Simulation summary

InAl5 (No. 123), Zn on the Al site (site 1 of 3), sublattice concentration 1/20
functional: SevenNet-0 (machine-learned potential)
ΔE_sub: 0.09 eV

copper(I) tetracyanoborate (CuBC4N4) (No. 215)
functional: HSE06
calculated maximum gap around the Fermi energy: 4.820 eV
calculated E_LUMO − E_HOMO: 4.820 eV